{"compound": "a-HfO2 on a-InGa3Zn2O8", "system": "In atom (bonded to 3 O at 2.04 to 2.13 Å and 1 N at 2.31 Å; bonded to the added N; 5.9 Å into the amorphous InGa3Zn2O8 from the interface) at an O vacancy with added N (charge +1; 6.7 Å into the amorphous InGa3Zn2O8 from the interface) in a stack", "method": "hybrid DFT (HSE06)", "remark": "one small model of the interface; includes a wider rearrangement of the stack", "ground-state In partial charge from intrinsic atomic orbitals [e]": 1.20}
{"compound": "amorphous In-Ga-Zn oxide (In:Ga:Zn = 2:1:3)", "system": "In atom (bonded to 5 O; to 6 O without the defect; 2.10 Å from the defect) at an O vacancy (charge 0; the missing O was bonded to 2 In and 1 Zn; nearest metals Zn at 1.7 Å, In at 1.9 Å, In at 2.1 Å, In at 3.3 Å and Zn at 3.5 Å)", "method": "DFT (r2SCAN)", "remark": "such values missed their lab check, which had only other elements; a learned potential made the glass; it may ionize in a larger cell", "QCC C_Q for In-115 [MHz]": 295, "asymmetry parameter of the nuclear quadrupole interaction": 0.57}
{"compound": "As substituting for Si at the (112)[1-10] symmetric tilt grain boundary in C11b MoSi2", "system": "one solute atom per 0.82 nm²", "method": "DFT (r2SCAN)", "remark": "not checked against measurements", "solute-induced change in the work of separation per solute atom in the Rice-Wang model, lowest-energy site on either fracture surface (negative = embrittling) [eV]": -1.24, "areal change in separation energy caused by the solute, for the most favorable site on either fracture surface [J/m^2]": -0.24, "segregation energy at the free surface for the solute in its preferred site on either fracture surface, zero at a substitutional site in bulk MoSi2 (negative = segregates) [eV]": -1.91}
{"compound": "wurtzite gallium(III) nitride", "system": "complex of a Ga-site vacancy and Fe at the Ga position, charge -3, spin 5/2, about C1 symmetry, nucleus: Ga with 4 N at 1.92 to 1.96 Å, 3.2 Å from the atom with the most spin, the lower in isotropic coupling's size of 2 such", "method": "hybrid DFT (HSE06)", "remark": "the isotropic part lacks core polarization", "gallium-69 hyperfine parameter along the principal axis of weakest coupling [MHz]": 4.87, "middle principal value of A(⁶⁹Ga) by magnitude [MHz]": 5.64, "principal value of A(⁶⁹Ga) with the greatest magnitude [MHz]": 7.83}
{"compound": "aqueous conversion of [Sn(CH3N5)(OH)(H2O)2]⁺ (seesaw, singlet, ligand bound by 1 ring N, protonated at ring N) to [Sn(CH3N5)(OH)(H2O)]⁺ (trigonal pyramidal, singlet, ligand bound by 1 ring N, protonated at ring N)", "system": "balanced by liquid water; ligand, in any protonation state: 5-aminotetrazolate", "method": "ωB97M-V/SMD//B3LYP-D4 with 12 explicit outer waters and a learned potential's vibrations", "remark": "not checked against measurements; unsure by about 10 kJ/mol", "standard Gibbs energy change (ΔG°, 25 °C) [kJ/mol]": 4.0}
{"compound": "short-circuited TiN(111)/Pca2_1-Hf0.5Zr0.5O2(001)/TiN(111) heterostructure with each electrode terminated by its Ti plane", "system": "ordered-alloy film of 8 cation layers, rocksalt TiN strained to the film lattice, monodomain with sharp interfaces, P relative to cubic fluorite, 1/2 N added per outermost cation at the top interface, P directed toward the top electrode", "method": "r2SCAN+rVV10", "remark": "not checked against measurements", "strain normal to the interface at the film's mid-thickness, taking bulk with the same in-plane lattice as zero [%]": 0.2, "mean out-of-plane polar cation–anion off-centring in the bulk material [Å]": 0.29}
{"compound": "gaseous WHCl3", "system": "name: trichlorohydridotungsten", "method": "ωB97M-V without VV10//ωB97X-D3(BJ)", "permanent dipole moment (PDM) [D]": 0.44}
{"compound": "a 2-atom Ir cluster on TiN(111), with a full layer of O in the places of the next N", "system": "lowest heaped or upright form", "method": "r2SCAN+rVV10", "remark": "an idealized termination", "smallest Ir-Ir separation within the cluster [Å]": 2.24, "nearest-neighbor distance to a surface O atom [Å]": 2.04, "Q_Bader of the cluster [e]": 0.30, "Hirshfeld-partitioned net spin moment on the supported cluster [Bohr magnetons]": 3.9, "energy to detach the cluster from the support with its shape held frozen (positive if bound) [eV]": 1.86}
{"compound": "bare RuAl(110) surface", "system": "surface Ru atom (bonded to 6 Al and 4 Ru, and to F of the adsorbate; 0.1 Å above the adsorbate-free surface's top heavy atom) beside reacted SiMe3F (split into C2H6FSi (on Ru) and CH3 (on Ru)), at a coverage of 1.00/nm²", "method": "r2SCAN on r2SCAN+rVV10 geometries", "remark": "other products may be lower", "Bader charge on Ru in the ground state [e]": -1.62, "Bader charge on Ru in the core-hole state, including the charge of the hole [e]": -1.46}
{"compound": "a-InGaZnO4 cooled at a rate of 3 × 10¹² K/s", "system": "O atom (bonded to 2 In and 1 Ga; to 3 In and 1 Ga without the defect; 3.06 Å from the defect) at interstitial H (charge +1; as a hydroxyl; nearest metals Ga at 2.4 Å, In at 2.6 Å, Zn at 2.7 Å, Zn at 2.7 Å and Ga at 2.9 Å)", "method": "DFT (r2SCAN)", "remark": "not checked against measurements; a learned potential made the glass; without the cell's charged background, about 0.2 eV higher per unit of positive charge; with the core hole its sign may differ", "ΔEB(O 1s, initial state) with respect to the pristine-film O average [eV]": -0.03, "initial-state chemical shift of the O 1s XPS binding energy from the same atom's defect-free value [eV]": -0.88}
{"compound": "amorphous Si3N4 with 4.3 NH2 and 4.3 NH per nm²", "system": "reaction N-H* + Ru(EtCp)(dmpd) → N-Ru(EtCp)* + Hdmpd (Ru(EtCp)(dmpd) = (2,4-dimethylpentadienyl)(ethylcyclopentadienyl)ruthenium) at a full inhibitor layer of butanal (bound by butanal → C4H8O*; 0.9 per nm²), 1.16 nm² cell", "method": "r2SCAN+rVV10", "remark": "not checked against measurements; from a constrained structure, not a true saddle; its edge-sharing tetrahedra may be unusually reactive; one patch of a glass that a learned potential made; the slab has a lower form", "transition-state energy relative to the separated reactants [eV]": 0.52, "transition-state destabilization by the inhibitor (positive if raised), inhibited minus uninhibited surface at their respective best sites [eV]": 0.21}
{"compound": "isolated neutral H–Rb atom pair", "system": "lowest state found, repulsive part of V(R), classical collision of moving Rb with stationary H, lab-frame projectile energy", "method": "scalar-relativistic r2SCAN", "remark": "not checked against measurements", "nuclear stopping power per unit atomic number density at 8579 eV [eV Å²]": 214, "nuclear stopping power per unit atomic number density at 25737 eV [eV Å²]": 272, "nuclear stopping power per unit atomic number density at 85789 eV [eV Å²]": 299, "nuclear stopping power per unit atomic number density at 257368 eV [eV Å²]": 284}
{"compound": "an O vacancy near the interface of amorphous HfO2 on amorphous InGaZn4O7", "system": "2.7 Å into the amorphous InGaZn4O7 from interface 1, total charge +2, reaction: H in the O vacancy + H on a nearby anion → the vacancy + H2", "method": "DFT (r2SCAN)", "remark": "one path at one site in one model; not checked against measurements", "forward activation energy [eV]": 0.64, "ETS − EFS [eV]": 0.22, "reaction energy (negative = exothermic) [eV]": 0.42}
{"compound": "surface-bound CO on the Al-terminated (001) plane of theta-phase CuAl2", "system": "periodic surface cell of 1.46 square nanometres", "method": "r2SCAN+rVV10//rev-vdW-DF2", "remark": "not checked against measurements; the surface itself rearranges", "average chemisorption or physisorption energy per adsorbate at 5.5 per nm², negative if bound [eV]": -1.14}
{"compound": "dried a-SiO2 with strained, exposed Si atoms and 1.4 free OH groups per nm²", "system": "C atom (bonded to 3 H and C; one of 2 alike) of intact adsorbed acetylacetone (enol), at a coverage of 0.69/nm²", "method": "r2SCAN+rVV10", "remark": "one small patch, and a learned potential made the glass; the surface is metastable, as it has a lower form; at best metastable, as a reacted form is lower", "r(C-H) [Å]": 1.09, "bond distance R(C–C) [Å]": 1.48, "Δz above the uppermost heavy atom of the adsorbate-free surface [Å]": 1.0}
{"compound": "α-aluminum oxide", "space_group": "R-3c", "system": "As at the Al position, charge -3, spin 1/2, about C1 symmetry, nucleus: Al with 6 O at 1.85 to 2.02 Å, 2.67 Å from the atom with the most spin", "method": "hybrid DFT (HSE06)", "remark": "this charge is never the stable one; the sign means little, as η is near 1", "²⁷Al CQ [MHz]": 3.56, "nuclear quadrupole coupling asymmetry η": 0.91}
{"compound": "heavily tellurium-doped GaN (P63mc, 2.78% of the nitrogen replaced, 1.2×10²¹ dopant atoms/cm³)", "system": "periodic dopants in charge state q = 0, undoped lattice parameters from r2SCAN, w/o SOC", "method": "DFT (r2SCAN)", "remark": "not checked against measurements", "CBM energy of the doped crystal relative to the pristine CBM, after alignment at the host cores [eV]": -0.045, "conduction-band-edge spectral weight after doping [%]": 93, "Te contribution to the conduction band minimum [%]": 0.7}
{"compound": "sublimation 1/2 Al2(OSiMe3)2Cl4(s) → AlC3Cl2H9OSi(g)", "system": "molecular crystal in the P21/c structure, primitive cell of 2 formula units", "method": "r2SCAN-D4//rev-vdW-DF2", "remark": "the same calculation in rev-vdW-DF2 missed its lab check on differences between like compounds", "sublimation energy excluding zero-point and thermal contributions [kJ/mol]": 198.7, "latent heat of sublimation at 298 K [kJ/mol]": 192.5}
{"compound": "amorphous phase of Si4O5N2", "system": "one Ar atom, energetically preferred site in one glass model, centered 2.85 Å from the nearest atom of the unperturbed network, closest approach Ar–O at 2.94 Å", "method": "rev-vdW-DF2 on r2SCAN+rVV10 geometries", "remark": "not checked against measurements; a learned potential made the glass", "binding energy of the dissolved species in the host (free gas as zero, negative if bound) [eV]": -0.02}
{"compound": "aqueous Si–Si hydrolysis of the silicon model cluster Si(SiH3)2(OH)–SiH3", "system": "2 additional explicit water molecules, pure water, direct pathway without an adduct", "method": "ωB97M-V/C-PCM//B3LYP-D4", "remark": "this method missed its lab check", "relative Gibbs energy of the pre-reactive complex (25 °C, separated reactants as zero) [kJ/mol]": 14.7, "G(TS) − G(separated reactants) at 25 °C for forming Si-O, breaking Si-Si and transferring 4 H [kJ/mol]": 129.0, "free energy of the product complex with respect to the isolated reactants at 25 °C [kJ/mol]": -75.4}
{"compound": "gas-phase reaction Rh(acac)3 → Rh(acac)2(CH3) + CH3C(O)CHCO", "system": "acac: acetylacetonate", "method": "rev-vdW-DF2//PBE0-D3(BJ)", "remark": "not checked against measurements", "298 K enthalpy of reaction [kJ/mol]": 194.0}
{"compound": "gaseous SiF3", "system": "name: silicon trifluoride", "method": "binary-encounter-Bethe (BEB) theory on Hartree-Fock orbitals with an ωB97M-V threshold", "remark": "not checked against measurements; may be wrong, to judge by measurements", "total ionization cross section at an incident electron energy of 100 eV [Å²]": 5.00, "total ionization cross section at an incident electron energy of 200 eV [Å²]": 4.61, "total ionization cross section at an incident electron energy of 500 eV [Å²]": 3.05, "total ionization cross section at an incident electron energy of 1000 eV [Å²]": 1.95}
{"compound": "Al–O bond cleavage in AlF2(H2O)-OAl(OH)2(H2O) (a cluster model of Al2O3) by F⁻ in aqueous solution", "system": "3 additional explicit waters, etchant concentration 1 mol/L, via initial coordination of the entering group to the metal", "method": "ωB97M-V/SMD//B3LYP-D4", "remark": "this method missed its lab check; the metal has fewer neighbors than in many solids, so may react far more easily than its film; the metal may hold too few waters; ωB97M-V's barriers on metals are below measured ones; forms with a further bridge, which can be much lower, were left out", "electronic part (gas phase) of the Gibbs activation barrier at 25 °C [kJ/mol]": -23.1, "continuum solvation correction ΔΔG_solv to the free-energy barrier at 25 °C [kJ/mol]": 59.7, "ΔZPE‡ at 25 °C [kJ/mol]": -1.0, "ΔH_therm contribution to ΔG‡(25 °C) [kJ/mol]": -3.2, "entropy correction (-TΔS) to the Gibbs activation energy at 25 °C [kJ/mol]": 6.1}
{"compound": "zinc-blende gallium(III) arsenide", "space_group": "F-43m", "system": "migration of the H interstitial, path: the lowest for long-range travel, charge +1", "method": "DFT (r2SCAN)", "remark": "this method missed its lab check", "energy barrier to migration with the cell volume changed hydrostatically by -1.5% [eV]": 0.625, "energy barrier to migration with the cell volume changed hydrostatically by +1.5% [eV]": 0.710, "migration energy at -2% biaxial strain in the (001) plane for the most favorable orientation [eV]": 0.562, "migration energy at +2% biaxial strain in the (001) plane for the most favorable orientation [eV]": 0.712, "lowest migration barrier over all orientations with uniaxial stress along [110] giving -1% strain [eV]": 0.631, "lowest migration barrier over all orientations with uniaxial stress along [110] giving +1% strain [eV]": 0.690}